The reaction Hf(NMe2)4 → C8H23HfN4* + H* (by C-H scission; Hf(NMe2)4 = tetrakis(dimethylamido)hafnium) at a full inhibitor layer of pyridine (bound by pyridine → C5H4N* + ½ H2; 4.6 per nm²) on clean Mo(110) surface (1.54 nm² cell, gas at 10 Pa) was studied in transition-state theory on r2SCAN+rVV10 (remark: not checked against measurements; a product has no bond to the surface, and might desorb; assumes that the H is carried off; with estimated vibrations), where its log10(r_net / s⁻¹) per site at 150 °C, competing reactions neglected equals -22.0, its log10(r_net / s⁻¹) per site at 250 °C, competing reactions neglected equals -19.0 and its log10(r_net / s⁻¹) per site at 350 °C, competing reactions neglected equals -16.9.